Simulation summary

formula & symmetry & method & result \\
\hline
CsTcHBr₆ & P-1, no. 2 & r²SCAN+rVV10 & hole mass (at 13° from [01−1]) 2.0 m_e; hole mass (at 9° from [011]) 2.5 m_e; hole mass (at 11° from the normal to the bc plane) 5.9 m_e \\
τ-boride Zr₂Co₂₁B₆ & - & r²SCAN & interband ε2 (0.5 eV) 86; interband ε2 (0.75 eV) 46; interband ε2 (1 eV) 34; interband ε2 (1.25 eV) 34; interband ε2 (1.5 eV) 31; interband ε2 (2 eV) 28 \\
Mg₈IrIn₂ & Immm, no. 71 & r²SCAN & mean Bader charge (Mg) 1.44 e; mean Bader charge (Ir) -5.53 e; mean Bader charge (In) -2.99 e \\
Y₂Ru₂Ge & C2/c, no. 15 & r²SCAN & electrons per atom (filled shells, Y 4d) 1.9; band centre from the Fermi level (filled shells, Y 4d) -2.24 eV; electrons per atom (filled shells, Ru 4d) 7.5; band centre from the Fermi level (filled shells, Ru 4d) -2.14 eV; electrons per atom (filled shells, Ge 4s) 1.4; band centre from the Fermi level (filled shells, Ge 4s) -9.12 eV \\